## CdZn3O4 (P3m1), +1.5% uniaxial strain along [0001]
GGA-PBEsol results
strain energy: 1.232 meV per atom
uniaxial stress (tension positive): 2.162 GPa